Computed values

compound; space group; functional; remark; result
trigonal Al1 As2 Ga2 P1; #156; mBJ; -; hole mass (harmonic mean over directions) 0.236 m_e
monoclinic Al2 As2 Ga1 Sb1; #8; r²SCAN; -; hole mass (harmonic mean over directions) 0.200 m_e
Y2Se2Te; Immm; rSCAN; doubtful; hole mass (harmonic mean over directions) 0.579 m_e
monoclinic Br3 Cl1 Sb4 Se4; #8; rVV10; -; "hole mass (harmonic mean over directions) 0.617 m_e; shear modulus (Hill average) 13.53 GPa; Young's modulus (Hill average) 34.79 GPa; highest zone-centre vibration of the computed cell 210.3 cm⁻¹; energy of mixing from SbSeCl and SbSeBr in the P63mc structure 1.081 meV/atom; Poisson's ratio (Hill average) 0.286"